Computed values

Within r2SCAN+rVV10, lanthanum bismuth oxide (La₄Bi₂O) (#139) is found to have a formation energy per atom of -1.6 eV per atom.